Computed values

| Crystal | Symmetry | Functional | net magnetic moment μ [Bohr magnetons per atom] |
|---|---|---|---|
| InNY3 | Pm-3m, cubic | GGA-PBE | 0.0 |